Computed values

tetragonal PtCo2 (#141), (001) face, 11.0 Å thin film / N12 / net magnetization 1.3 μB per atom
monoclinic ordered Ag2Al0.75Ga0.25 (#8) / DFT (PBEsol) / calculated density 8.679 g/cm³ / mean nearest-neighbour (NN) spacing 2.791 angstrom / unit-cell edge length a 8.188 angstrom / cell length b 7.782 angstrom / lattice constant c 6.421 angstrom / ∠(a, c) of the conventional cell 108.5 °
orthorhombic AgCuP2Se2 (#26) / DFT (r2SCAN) / average DOS within approximately ±0.4 eV of the Fermi level 0.154 states/eV per atom / ΔE_mix vs. Pnma CuPSe and Pnma AgPSe 20.26 meV/atom
monoclinic CuRaB2O5 (#5), substitutional chromium on the copper site (Cr_Cu), on 1 of 6 sublattice sites / DFT (PBEsol) (remark: doubtful: the cell isn't fully relaxed) / calculated largest gap near E_F 1.447 eV / calculated HOMO-LUMO energy gap ΔE_HL 0.000 eV
trigonal Sn3HfS3Se5 (#156), neutral antisite selenium on the tin sublattice (Se_Sn) (site 3 of 3), 36-atom cell, μ_i = μ_i(pure element) / HSE06+D3(BJ) (remark: doubtful: it includes the strain energy of another functional's geometry) / formation energy E_f 2.5 eV
tetragonal VNb2O6 (#136), neutral oxygen vacancy (Vac_O) (site 1 of 2), 36-atom cell, μ_i = μ_i(pure element) / DFT (r2SCAN) (remark: not the ground state) / formation energy E_f 6.3 eV
VCr2 (Fd-3m) / DFT (PBEsol) / average DOS within approximately ±0.4 eV of the Fermi level 1.240 states/eV per atom
hexagonal Au5Ba (#191), (10-10) face, 8.0 Å thin film / HISS / average DOS within approximately ±0.2 eV of the Fermi level 0.456 states/eV per atom
orthorhombic ordered Sc0.4Al0.6N (#44), substitutional phosphorus on the nitrogen site (P_N) (next to 4 Al), on 1 of 25 sublattice sites / hybrid DFT (HSE06) (remark: doubtful: it includes the strain energy of another functional's geometry) / energy of substitution 2.7 eV
orthorhombic Hf3SiC (#63), neutral silicon vacancy (V_Si), 30-atom cell, μ_i = μ_i(pure element) / hybrid DFT (HSE06) (remark: doubtful: it includes the strain energy of another functional's geometry) / formation energy E_f 3.3 eV
Ti3Au4Al (I4/mmm), (100) surface, 11.0 Å film / DFT (PBEsol) / mean nearest-neighbour (NN) spacing 2.689 angstrom / extent of the slab's atomic coordinates along the surface normal 9.111 angstrom / minimum interatomic distance 2.639 angstrom
tetragonal PbZrO4 (#88) / r²SCAN+rVV10 / electron effective mass m* 0.41 m0
tetragonal Al (#139), substitutional ruthenium (Ru_Al), dopant: Ru, 1.56% / HISS / average DOS within approximately ±0.4 eV of the Fermi level 0.307 states/eV per atom
hexagonal Fe3V2Si (#194) / DFT (r2SCAN) / mean atomic volume 12 Å3/atom
W3Se5Te (Cm) / HSE06+D3 / mean atomic volume 21 Å3/atom
monoclinic ordered Zr0.5Ti0.5SiO4 (#8), substitutional niobium on the titanium site (Nb_Ti), on 1 of 4 sublattice sites / r²SCAN+D3(BJ)-ATM / net spin magnetic moment per cell 1 μB / maximum local spin moment 0.468 μB
orthorhombic SrLi2AsH (#63), (100) face, 8.4 Å thin film / SCAN / calculated VBM–CBM gap 1.8 eV
monoclinic Ge7SSe3Te3 (#8), substitutional bismuth on the germanium site (Bi_Ge) (site 2 of 7), on 1 of 28 sublattice sites / hybrid DFT (HSE06) / calculated largest gap near E_F 0.620 eV / calculated HOMO-LUMO energy gap ΔE_HL 0.000 eV
orthorhombic ordered In0.5Al0.5BN2 (#25), neutral aluminum vacancy (V_Al), 32-atom supercell / hybrid DFT (HSE06) / calculated HOMO-LUMO energy gap ΔE_HL 1.376 eV / net spin magnetic moment per cell 1 μB / maximum local spin moment 0.358 μB
BeZn3SeTe3 (Cm), (010) surface, 6.2 Å film / DFT (r2SCAN) / calculated VBM–CBM gap 2.3 eV
K2TaSnO6 (Fm-3m) / r²SCAN+D3(BJ)+SOC / average DOS within approximately ±0.4 eV of the Fermi level 0.500 states/eV per atom
Th3P4-type Pa3As4, substitutional tin on the arsenic site (Sn_As), on 1 of 16 sublattice sites / hybrid DFT (HSE06) (remark: doubtful: it includes the strain energy of another functional's geometry) / energy of substitution 2.0 eV
hexagonal Cr5BSi3 (#193) / BEEF-vdW / average DOS within approximately ±0.4 eV of the Fermi level 0.913 states/eV per atom / spin polarisation near the Fermi level -4.07 % / maximum local spin moment 0.618 μB
hexagonal Cu6Ba2P3 (#189) / SevenNet-0 (machine-learned potential) / lowest optical phonon frequency at Γ (imaginary shown as negative) 53.78 cm⁻¹